{"compound": "the transition state of the gas-phase insertion W(CH3)6 + SiCl2 → W(SiCl2CH3)(CH3)5", "system": "singlet path", "method": "ωB97X-V", "interatomic distance R(W-C) of the cleaving bond [angstrom]": 2.17, "order of the breaking tungsten-carbon bond from Mayer analysis": 1.02, "bond-forming W···Si distance [angstrom]": 3.35, "Mayer bond order of the incipient W···Si bond": 0.25, "bond-forming Si···C distance [angstrom]": 2.91, "Mayer bond order of the incipient Si···C bond": 0.09}
{"compound": "the gas-phase ligand exchange WH2(CH3)4 + SiH4 → WH3(CH3)3 + SiH3CH3", "method": "ωB97X-D3(BJ)", "W–C interatomic distance for the bond that reacts in the first reactant [angstrom]": 2.10, "Mayer bond order of the first reactant's reacting tungsten–carbon bond": 1.10, "Hirshfeld atomic charge on tungsten in reactant 1 [e]": 0.54, "second reactant's reacting Si–H bond length [angstrom]": 1.48, "Mayer bond order of the reacting Si-H bond in the second reactant": 0.96, "Hirshfeld charge at the Si center of the second reactant [e]": 0.29}
{"compound": "exchange reaction WO(CH3)F3(g) + Al(CH3)3(g) → WO(CH3)2F2(g) + Al(CH3)2F(g)", "method": "ωB97X-D3(BJ)", "newly formed W–C bond distance in product 1 [angstrom]": 2.12, "Mayer bond order (MBO) of the newly formed W–C bond in the first product": 1.01, "charge on W in the first product from Hirshfeld population analysis [e]": 0.84, "Al-F distance (new bond, second product) [angstrom]": 1.67, "MBO(Al–F) for the new bond in the second product": 1.06, "partial atomic charge of aluminum in the second product (Hirshfeld method) [e]": 0.65}
{"compound": "transition state for conversion of W(CH3)4(NH2)2 and NH3 into W(CH3)3(NH2)3 and CH4 by homogeneous vapor-phase protonolysis", "system": "singlet path", "method": "ωB97X-D3(BJ)", "interatomic distance R(W-C) of the cleaving bond [angstrom]": 2.50, "order of the breaking tungsten-carbon bond from Mayer analysis": 0.53, "interatomic distance R(H-N) of the cleaving bond [angstrom]": 1.34, "order of the breaking hydrogen-nitrogen bond from Mayer analysis": 0.37, "bond-forming W···N distance [angstrom]": 2.19, "Mayer bond order of the incipient W···N bond": 0.70}
{"compound": "the gas-phase protolysis W(CH3)5(NH2) + NH3 → W(CH3)4(NH2)2 + CH4", "method": "ωB97X-D3(BJ)", "W–C interatomic distance for the bond that reacts in the first reactant [angstrom]": 2.19, "Mayer bond order of the first reactant's reacting tungsten–carbon bond": 0.99, "Hirshfeld atomic charge on tungsten in reactant 1 [e]": 0.65, "second reactant's reacting H–N bond length [angstrom]": 1.01, "Mayer bond order of the reacting H-N bond in the second reactant": 1.00}
{"compound": "exchange reaction WO(CH3)3F(g) + Al(CH3)3(g) → WO(CH3)4(g) + Al(CH3)2F(g)", "method": "ωB97X-D3(BJ)", "newly formed W–C bond distance in product 1 [angstrom]": 2.15, "Mayer bond order (MBO) of the newly formed W–C bond in the first product": 1.01, "charge on W in the first product from Hirshfeld population analysis [e]": 0.75, "Al-F distance (new bond, second product) [angstrom]": 1.67, "MBO(Al–F) for the new bond in the second product": 1.06, "partial atomic charge of aluminum in the second product (Hirshfeld method) [e]": 0.65}